Simulation summary

(1 1 0) half-Heusler HoNiBi surface, d$_{slab}$ = 4.5 Å by DFT-r2SCAN => surface energy 0.81 J m-2
(0001) NiSnSb surface (R$\bar{3}$m), d$_{slab}$ = 21.1 Å by r²SCAN+rVV10 => D(E) averaged from about 0.2 eV below to about 0.2 eV above E$_{F}$ 0.505 states/eV per atom
Ba$_{2}$IrPdIn$_{4}$ (Amm2) by PET-MAD-S 1.6 (machine-learned potential) => average volume per atom 26.6 Å³/atom
Zr2MoCu (P4/mmm), (110) surface, 4.7 Å film by MGGAC => E$_{vac}$ − E$_{F}$ 3.99 eV
WC-type HfS (P$\bar{6}$m2), Br on the S site, 1 of 18 replaced by mBEEF => D(E) averaged from about 0.4 eV below to about 0.4 eV above E$_{F}$ 0.242 states/eV per atom
Zr$_{2}$TaSi$_{2}$ (P4/mbm) by DFT (LDA) => D(E) averaged from about 0.4 eV below to about 0.4 eV above E$_{F}$ 0.461 states/eV per atom
Ag$_{4}$MoWO$_{8}$ (F$\bar{4}$3m) by DD-RSH-CAM => calculated energy band gap 4.65 eV
Mo2P3As (Cm), (010) surface, 9.4 Å film by r²SCAN+SOC => E$_{vac}$ − E$_{F}$ 4.33 eV
(1 1 0) HfZr$_{2}$Zn$_{3}$ surface (P4/mmm), d$_{slab}$ = 9.3 Å by DFT-r2SCAN => E$_{vac}$ − E$_{F}$ 4.16 eV
(0001) Ti$_{6}$Ta$_{2}$Mo surface (P$\bar{3}$), d$_{slab}$ = 11.2 Å by DFT-PBEsol => surface energy 2.33 J m-2
TiVCoAl (F$\bar{4}$3m) by DFT-r2SCAN => hole effective mass m$_{h}$* harmonically averaged over directions 0.631 mₑ, largest local magnetic moment (spin contribution) 2.391 μB
Ca$_{2}$Pt$_{3}$AlGe$_{4}$ (P$\bar{4}$m2), neutral interstitial Ge, relative to the pure elements, supercell of 30 atoms by DFT-PBEsol => formation enthalpy 2.33 eV